DFT results

According to r2SCAN+rVV10, triclinic Ir2OS3 in P1, No. 1 has a density of 9.21 g cm⁻³, an E_compound − E_competing phases of 67 meV/atom and an E_coh of 5.14 eV atom⁻¹. According to r2SCAN, VCu2Zn in P4/mmm has a highest magnetic moment on any atom of 0.82 Bohr magnetons, a magnetisation μ0M of 0.00 T, an absolute spin polarisation at the Fermi level of 2 % and an energetic preference for ferromagnetism over the lowest-lying alternative ordering of -7 meV per magnetic atom. According to r2SCAN, orthorhombic BaYGaTe4 in Pnma, No. 62 has a magnetic moment of 0.00 Bohr magnetons per atom. According to r2SCAN, Zn4BeO5 in R-3m has a calculated electronic band gap of 1.67 eV.